| crystal | system | theory | remark | result |
|---|---|---|---|---|
| H$_{3}$O⁺-promoted hydrolysis of the Ge–O bond of the SiGe oxide model cluster Ge(OH)F$_{2}$-OSiH$_{3}$ in water | associative pathway, 3 additional explicit waters, etchant concentration 1 mol/L | PBE0-D3(BJ)/SMD//B3LYP-D4 | this method missed its lab check; probably too high, as the hydronium must stay beside the bond | Gibbs free energy of the third intermediate (adduct) relative to the separated reactants at 25 °C 34.1 kJ/mol; ΔG(TS4) vs. separated reactants (Ge–O cleavage, 25 °C) 48.7 kJ/mol; Gibbs energy ΔG of the post-reactive complex relative to the reactants at infinite separation (25 °C) 36.5 kJ/mol |
| the aqueous cleavage of the Mo-O bond of MoO2(OH)-OMoO2OH (a cluster model of MoO3) by HF2⁻ | 4 further explicit waters, etchant at 1 mol/L, a path on which the metal first binds the new group | ωB97M-V/SMD//B3LYP-D4 | this method missed its lab check; includes the metal's uptake of water; the metal may hold too few waters; forms with a further bridge, which can be much lower, were left out | third-intermediate free energy relative to infinitely separated reactants (non-water ligand added to the metal, bond still intact, T = 25 °C) -36.4 kJ/mol; ΔG(TS4) vs. separated reactants (Mo–O cleavage, 25 °C) -15.1 kJ/mol; Gibbs energy ΔG of the post-reactive complex relative to the reactants at infinite separation (25 °C) -43.5 kJ/mol |
| aqueous Ti(OH)$_{3}$-OTi(OH)$_{3}$ + H$_{3}$PO$_{4}$ reaction (Ti–O cleavage, TiO$_{2}$ cluster model) | 1 supplementary explicit water, [etchant] 1 mol/L, the new group coordinating to the metal as the first step | LC-ωPBE-D3(BJ)/SMD//B3LYP-D4 | this method missed its lab check; includes the metal's uptake of water; the metal may hold too few waters; forms with a further bridge, which can be much lower, were left out | third-intermediate free energy relative to infinitely separated reactants (non-water ligand added to the metal, bond still intact, T = 25 °C) -13.7 kJ/mol; Gibbs energy ΔG of the post-reactive complex relative to the reactants at infinite separation (25 °C) -3.3 kJ/mol |
| aqueous cleavage of the Si-O bond of the silicon oxynitride cluster model Si(NH$_{2}$)(OH)$_{2}$-OSiH$_{3}$ by two HF | microsolvated by 3 additional H2O, c(preassociated etchant) = 1 mol/L, associative path | ωB97M-V/SMD//B3LYP-D4 | this method missed its lab check | Gibbs free energy of the third intermediate (adduct) relative to the separated reactants at 25 °C -26.9 kJ/mol; ΔG(TS4) vs. separated reactants (Si–O cleavage, 25 °C) -19.4 kJ/mol; Gibbs energy ΔG of the post-reactive complex relative to the reactants at infinite separation (25 °C) -57.1 kJ/mol |
| aluminum–oxygen bond rupture by H$_{2}$O$_{2}$ in water, with the oxygen–oxygen bond preserved, for the Al(OH)$_{2}$(H$_{2}$O)–OSi(OH)$_{3}$ cluster representing aluminum silicate | with 3 extra explicit water molecules and 1 M etchant, route where the new group first attaches to the metal | r2SCAN-D4/SMD//B3LYP-D4 | this method missed its lab check; includes the metal's uptake of water; the metal may hold too few waters; forms with a further bridge, which can be much lower, were left out | third-intermediate free energy relative to infinitely separated reactants (non-water ligand added to the metal, bond still intact, T = 25 °C) 12.8 kJ/mol; ΔG(TS4) vs. separated reactants (Al–O cleavage, 25 °C) 30.7 kJ/mol |
| Si-N bond breaking by aqueous NH$_{4}$⁺/HF$_{2}$⁻ etchant in the Si nitride model cluster SiF$_{3}$-NHSiH$_{3}$ | microsolvated by 3 additional H2O, c(preassociated etchant) = 1 mol/L, associative path | LC-ωPBE-D3(BJ)/SMD//B3LYP-D4 | this method missed its lab check | Gibbs free energy of the third intermediate (adduct) relative to the separated reactants at 25 °C -54.7 kJ/mol; Gibbs free energy of the fourth transition state (2 H transfers) relative to the separated reactants at 25 °C -42.8 kJ/mol |
| reaction of Hf(OH)$_{3}$-NH$_{2}$ (a model cluster for the oxidized hafnium nitride surface) with H$_{2}$O$_{2}$ in water that breaks the Hf–N bond without O–O cleavage | with 3 extra explicit water molecules and 1 M etchant, route where the new group first attaches to the metal | ωB97M-V/C-PCM//B3LYP-D4 | this method missed its lab check; includes the metal's uptake of water; the metal may hold too few waters | third-intermediate free energy relative to infinitely separated reactants (non-water ligand added to the metal, bond still intact, T = 25 °C) -143.8 kJ/mol; ΔG(TS4) vs. separated reactants (Hf–N cleavage, 25 °C) -90.8 kJ/mol; Gibbs energy ΔG of the post-reactive complex relative to the reactants at infinite separation (25 °C) -130.4 kJ/mol |
| aqueous Si(OH)F$_{2}$-OSiH$_{3}$ + HF reaction (Si–O cleavage, SiO$_{2}$ cluster model) | 1 extra explicit H2O, 1 M etchant, associative mechanism | LC-ωPBE-D3(BJ)/SMD//B3LYP-D4 | this method missed its lab check | Gibbs free energy of the third intermediate (adduct) relative to the separated reactants at 25 °C 29.5 kJ/mol; Gibbs energy ΔG of the post-reactive complex relative to the reactants at infinite separation (25 °C) 28.3 kJ/mol |
| the aqueous cleavage of the Si-O bond of Si(OH)2F-OSi(OH)3 (a cluster model of SiO2) by water | 4 further explicit waters, in pure water, associative path | LC-ωPBE-D3(BJ)/SMD//B3LYP-D4 | this method missed its lab check | Gibbs free energy of the third intermediate (adduct) relative to the separated reactants at 25 °C 47.1 kJ/mol; ΔG(TS4) vs. separated reactants (Si–O cleavage, 25 °C) 54.2 kJ/mol; Gibbs energy ΔG of the post-reactive complex relative to the reactants at infinite separation (25 °C) 25.9 kJ/mol |
| Si-N bond cleavage in Si(NH$_{2}$)F$_{2}$-NHSiH$_{3}$ (silicon nitride cluster model) by HO$_{2}$⁻ in water, O-O bond of HO$_{2}$⁻ retained | associative pathway, 3 additional explicit waters, etchant concentration 1 mol/L | r2SCAN-D4/SMD//B3LYP-D4 | this method missed its lab check | Gibbs free energy of the third intermediate (adduct) relative to the separated reactants at 25 °C -48.3 kJ/mol; ΔG(TS4) vs. separated reactants (H transfer, 25 °C) -37.5 kJ/mol; G$_{rel}$ of the 4th intermediate (adduct, 25 °C, separated reactants as reference) -45.2 kJ/mol; G$_{rel}$ of the 5th TS (Si-N bond scission, T = 25 °C, referenced to separated reactants) -18.8 kJ/mol; Gibbs energy ΔG of the post-reactive complex relative to the reactants at infinite separation (25 °C) -53.9 kJ/mol |
| the aqueous cleavage of the Ta-O bond of TaO(OH)2-OTaO(OH)2 (a cluster model of Ta2O5) by H3PO4 | 4 further explicit waters, etchant at 1 mol/L, a path on which the metal first binds the new group | ωB97M-V/C-PCM//B3LYP-D4 | this method missed its lab check; includes the metal's uptake of water; the metal may hold too few waters; forms with a further bridge, which can be much lower, were left out | third-intermediate free energy relative to infinitely separated reactants (non-water ligand added to the metal, bond still intact, T = 25 °C) -154.2 kJ/mol; ΔG(TS4) vs. separated reactants (Ta–O cleavage, 25 °C) -94.7 kJ/mol; Gibbs energy ΔG of the post-reactive complex relative to the reactants at infinite separation (25 °C) -137.7 kJ/mol |
| zirconium silicate model compound SiF$_{3}$-OZr(OH)$_{3}$ undergoing neutral Si–O hydrolysis in aqueous medium | in neat water with 3 additional explicit waters, associative route | r2SCAN-D4/SMD//B3LYP-D4 | this method missed its lab check; includes the metal's uptake of water; the metal may hold too few waters; forms with a further bridge, which can be much lower, were left out | Gibbs free energy of the third intermediate (adduct) relative to the separated reactants at 25 °C -29.6 kJ/mol; G$_{rel}$ of the 4th intermediate (adduct, 25 °C, separated reactants as reference) -24.0 kJ/mol; G$_{rel}$ of the 5th TS (Si-O bond scission, T = 25 °C, referenced to separated reactants) -5.0 kJ/mol; Gibbs energy ΔG of the post-reactive complex relative to the reactants at infinite separation (25 °C) -45.4 kJ/mol |
| Si–O bond cleavage in Si(OH)F$_{2}$-OSi(OH)$_{3}$ (SiO$_{2}$ cluster model) by two HF molecules in aqueous solution | microsolvated by 3 additional H2O, c(preassociated etchant) = 1 mol/L, associative path | r2SCAN-D4/SMD//B3LYP-D4 | this method missed its lab check | Gibbs free energy of the third intermediate (adduct) relative to the separated reactants at 25 °C -6.8 kJ/mol; G$_{rel}$ of the 4th intermediate (adduct, 25 °C, separated reactants as reference) -17.1 kJ/mol; G$_{rel}$ of the 5th TS (Si-O bond scission, T = 25 °C, referenced to separated reactants) 0.7 kJ/mol; Gibbs energy ΔG of the post-reactive complex relative to the reactants at infinite separation (25 °C) -12.7 kJ/mol |
| aqueous cleavage of the Si-O bond of the silicon oxynitride cluster model Si(NH$_{2}$)$_{2}$(OH)-OSiH$_{3}$ by F⁻ with NH$_{4}$⁺ | microsolvated by 3 additional H2O, c(preassociated etchant) = 1 mol/L, associative path | ωB97M-V/C-PCM//B3LYP-D4 | this method missed its lab check | Gibbs free energy of the third intermediate (adduct) relative to the separated reactants at 25 °C -25.4 kJ/mol; ΔG(TS4) vs. separated reactants (Si–O cleavage, 25 °C) 39.1 kJ/mol; Gibbs energy ΔG of the post-reactive complex relative to the reactants at infinite separation (25 °C) 7.4 kJ/mol |
| aqueous cleavage of the Si-O bond of the silicon oxynitride cluster model Si(NH$_{2}$)$_{2}$(OH)-OSiH$_{3}$ by HF$_{2}$⁻ with NH$_{4}$⁺ | microsolvated by 3 additional H2O, c(preassociated etchant) = 1 mol/L, associative path | ωB97M-V/SMD//B3LYP-D4 | this method missed its lab check | Gibbs free energy of the third intermediate (adduct) relative to the separated reactants at 25 °C -72.4 kJ/mol; ΔG(TS4) vs. separated reactants (Si–O cleavage, 25 °C) 16.7 kJ/mol; Gibbs energy ΔG of the post-reactive complex relative to the reactants at infinite separation (25 °C) 5.3 kJ/mol |
| Si-N cleavage reaction in the SiN_x wet etch by aqueous HF (model cluster Si(NH$_{2}$)$_{2}$(OH)-NHSiH$_{3}$) | associative pathway, 6 additional explicit waters, etchant concentration 1 mol/L | r2SCAN-D4/SMD//B3LYP-D4 | this method missed its lab check | Gibbs free energy of the third intermediate (adduct) relative to the separated reactants at 25 °C -56.9 kJ/mol; free energy ΔG at 25 °C of transition state 4 (formation of the Si-F bond) relative to the free reactants -18.6 kJ/mol; G$_{rel}$ of the 4th intermediate (adduct, 25 °C, separated reactants as reference) -64.7 kJ/mol; Gibbs free energy of TS5 (H transfer) relative to the separated reactants at 25 °C -43.0 kJ/mol; free energy of intermediate 5 (adduct) at 25 °C with respect to the separated reactants -42.7 kJ/mol; free energy of the sixth intermediate, an adduct, with respect to the isolated reactants at 25 °C -41.1 kJ/mol |